When KCuTe (P6$_{3}$/mmc, #194) is calculated with r²SCAN, the high-frequency dielectric constant ε$_{∞}$ (r2SCAN) is 6.53.